First-principles data

[r2SCAN+rVV10//rev-vdW-DF2] Ir(CO)3* fragmentation step giving Ir(CO)2* + CO* on an Ir(100) slab (remark: the same calculation in rev-vdW-DF2 missed its lab check): activation barrier from the adsorbed reactant = 0.14 eV
[RPBE on rescaled rev-vdW-DF2 geometries] near-surface diffusion of atomic O into the Pd(111) slab, the most weakly bound atom of an adsorbed layer of 5.0 O atoms/nm² (3 per cell), with the others left on the surface, from its most stable site on the surface to that up to 2.15 Å deep (remark: not checked against measurements): overall barrier (without zero-point energy) = 1.03 eV
[PBEsol on rescaled r2SCAN geometries] AuAl2 (Fm-3m, cubic), unsupported (111) film with a thickness of 1.73 nm, made, 15 atomic layers, both faces Al-terminated and cut 0.87 Å above the next Au layer: density of states at the Fermi level = 0.408 states/(eV atom)
[r2SCAN+rVV10] bare GaN(10-10), surface Ga atom (bonded to 3 N, and to Cl of the adsorbate; 0.1 Å below the adsorbate-free surface's top heavy atom) beside intact adsorbed SiMe3Cl, coverage 1.01 per nm² (remark: at best metastable, as a reacted form is lower): shortest bond length Ga-N = 1.84 Å, longest bond length Ga-N = 1.92 Å, bond length Ga-Cl (to the adsorbate) = 2.52 Å
[optB86b-vdW on r2SCAN geometries] Ti2CN (I41/amd, tetragonal), Ti-vacancy-assisted migration of Ti-site Ge, an ordered alloy (remark: not checked against measurements; activation energies built on it missed their lab check): migration barrier (in all three dimensions) = 3.96 eV, top of the highest hop in which the guest moves (above the lowest guest-vacancy pair) = 1.75 eV
[ωB97M-V/SMD//B3LYP-D4 with no outer waters] [TiO(H3SiO4)2(OH)2]²⁻ dianion in the aqueous phase, distorted square pyramidal, singlet, ligand bound by 2 O, protonated at O ×6; ligand, in any protonation state: silicate: HOMO energy = -9.876 eV, LUMO energy (may be a diffuse state) = 0.629 eV, continuum solvation energy = -801.7 kJ/mol, dipole moment (about the center of mass) = 7.93 D
[rev-vdW-DF2] Al(CH3CH(CH2)CH3)2(Me-amd)(ads) on RuAl(110) (Al/Ru termination), Me-amd: N,N'-dimethylacetamidinate (remark: this method missed its lab check on binding energies): harmonic free energy of adsorption at 10 Pa (200 °C) = -0.96 eV, harmonic free energy of adsorption at 10 Pa (300 °C) = -0.59 eV, harmonic free energy of adsorption at 10 Pa (400 °C) = -0.23 eV
[HISS] alpha-Al2O3 (R-3c, rhombohedral), Te_O defect, net spin 0 μB at charge 0 and 1 μB at charge -1 (remark: one charge is never the lowest (negative U); one vibration describes it poorly; from an extrapolated curve; such barriers missed their lab check, and real ones can be far lower): classical capture barrier from the configuration-coordinate curves (electron capture at charge 0) = 0.60 eV, Marcus capture barrier (electron capture at charge 0) = 0.48 eV, Marcus capture barrier (hole capture at charge -1) = 2.47 eV
[ωB97M-V/SMD//B3LYP-D4] the aqueous cleavage of the Ge-Ge bond of GeH(GeH3)2-GeH3 (a cluster model of germanium) by water (helped by NH3), 3 further explicit waters, etchant at 1 mol/L, direct path with no adduct (remark: this method missed its lab check; ωB97M-V's barriers for Ge and SiGe are far above those from measured etch rates): Gibbs energy barrier at 25 °C (largest rise from the reactants or any minimum reached first) = 148.2 kJ/mol, log10 of the Eyring rate per bond in s⁻¹ (25 °C, 1 mol/L of etchant) = -13.2, log10 of the second-order Eyring rate constant per bond in L mol⁻¹ s⁻¹ (25 °C, dilute limit) = -13.2
[PBEsol on r2SCAN geometries] hexagonal TiB₂ (P6/mmm), K replacing Ti, chemical potentials bounded by the elemental phases or spontaneous vacancy formation, competing compounds not considered (remark: not checked against measurements; may not be converged with the cell's size): solution energy (Ti-rich, K from bulk K) = 9.53 eV, solution energy (B-rich, K from bulk K) = 6.14 eV
[hybrid DFT (HSE06)] ordered Hf0.5Zr0.5O2 (Pc, monoclinic), C_O-H_i pair, on the O site with 2 Hf + 1 Zr neighbours at a mean 2.11 Å, net spin 1 μB at charge 0 and 0 μB at charge -1, in a metastable form at charge -1 (remark: one charge is never the lowest (negative U); such values missed their lab check): emission width at 0 K (electron capture at charge 0) = 0.51 eV
[harmonic transition-state theory on RPBE//rev-vdW-DF2] reaction NiCp(NO)* → Ni(Cp)* + NO* on Ni-terminated δ-Ni2Si(100) (axes b < a < c) precovered with 7.6 H per nm², 1.05 nm² cell (remark: the layer rearranges into a higher form than its reference, and a lower one may exist; may be too fast, as any rise to the separated fragments isn't counted): log10 of the forward rate constant in s⁻¹ (200 °C) = 7.5, log10 of the forward rate constant in s⁻¹ (300 °C) = 8.5, log10 of the forward rate constant in s⁻¹ (400 °C) = 9.2, log10 of the reaction probability per collision from the gas (300 °C, if the layer doesn't block it) = -2.2